[rSCAN] B₃AlNSb₃ (space group R3m, No. 160) (remark: doubtful: it includes the strain energy of another functional's geometry): formation energy = 0.6 eV per atom